We ran B3PW91 on MgCd4S2Se3 (Cm) and found that its calculated widest band gap in the vicinity of the Fermi level is 2.155 eV and its calculated energy of the lowest unoccupied state relative to the highest occupied state is 2.155 eV.

We ran hybrid DFT (HSE06) on the YAgOSe (11-20) surface (R-3m) (3.9 Å thin film) and found that its average nearest-neighbor distance is 2.324 angstrom, its extent of the slab's atomic coordinates along the surface normal is 2.817 angstrom and its min. internuclear distance is 2.104 angstrom.

We ran r2SCAN+rVV10 on neutral Cl_i in SnClBr (Pnma) (calculated in a cell of 24 atoms) and found that its calculated energy of the lowest unoccupied state relative to the highest occupied state is 0.000 eV.

We ran PET-OMAD-S (machine-learned potential) on Ta4W3Mo4 (C2/m) and found that its polycrystalline shear modulus in the Voigt-Reuss-Hill approximation is 82.23 GPa, its VRH-averaged elastic modulus E is 221.4 GPa, its Poisson's ratio (Hill) is 0.346, its longitudinal sound speed in the polycrystalline material is 4.754 km/s, its transverse elastic wave velocity in the polycrystal is 2.305 km/s and its Debye temperature from elastic constants is 304.9 K.

We ran DFT-PBEsol on the W5Mo (1 0 0) surface (C2/m) (14.2 Å thin film) (remark: doubtful: this method may have relaxed the cell to another structure than the given one) and found that its electronic density of states near the Fermi level (within about 0.2 eV) is 0.805 states/eV per atom.

When S_Te (site 1 of 4) in HfZrTa2Te8 (P-3m1) (substitution level 1/24) is calculated with r2SCAN+D3(BJ)-ATM, the substitution energy is -1.0 eV.

We ran OFR2 on TiTa3Mn8 (P3m1) and found that its electronic density of states near the Fermi level (within about 0.4 eV) is 1.179 states/eV per atom, its spin polarization ratio near the Fermi energy is 11.21 % and its max. atomic spin moment m_s is 1.144 μ_B.

When As substituting for P in U2PN2 (P-3m1) (1 in 6) is calculated with DFT-PBEsol, the electronic density of states near the Fermi level (within about 0.4 eV) is 1.757 states/eV per atom, the spin polarization ratio near the Fermi energy is 29.77 %, the cell spin magnetic moment is 8.632 μ_B and the max. atomic spin moment m_s is 0.569 μ_B.

When Si_C (site 1 of 2) in V3W4C2N5 (P3m1) (dopant: Si, 16.7%) is calculated with mBEEF, the electronic density of states near the Fermi level (within about 0.4 eV) is 0.306 states/eV per atom.

We ran DFT (LDA) on the BaMg3 (0001) surface (P63/mmc) (8.0 Å thin film) (remark: doubtful: it includes the strain energy of another functional's geometry) and found that its surface energy γ is 0.5 J m-2.

We ran DFT-PBEsol on Cl_C (site 2 of 2) in Ta5Ga2C3 (R-3m) (dopant: Cl, 11.1%) and found that its electronic density of states near the Fermi level (within about 0.4 eV) is 0.392 states/eV per atom.

We ran rev-vdW-DF2 on Lu substituting for Sc (site 2 of 2) in Sc6GeSe2S3 (C2/m) (1 in 18) and found that its electronic density of states near the Fermi level (within about 0.4 eV) is 0.461 states/eV per atom.

When a neutral Pt vacancy (next to 8 Al and 2 Cu) in IrPt2CuAl8 (C222) (36-atom cell, from the pure elements) is calculated with PET-OMat-S (machine-learned potential), the ΔE_f is 2.5 eV.

We ran DFT (r2SCAN) on the Ag3PTe4 (1 1 0) surface (Pmn21) (11.3 Å thin film) and found that its surface energy γ is 0.1 J m-2.

When Ge_As in SrAuAs (P63/mmc) (substitution level 1/8) is calculated with MS-PBEl (remark: doubtful: the moment doesn't fit the electron count, so bands are partly filled on this k-mesh), the cell spin magnetic moment is 0.553 μ_B and the max. atomic spin moment m_s is 0.046 μ_B.

We ran r2SCAN+rVV10 on a neutral H vacancy in Na3TeH (Pm-3m) (40-atom cell) and found that its calculated widest band gap in the vicinity of the Fermi level is 1.381 eV and its calculated energy of the lowest unoccupied state relative to the highest occupied state is 0.851 eV.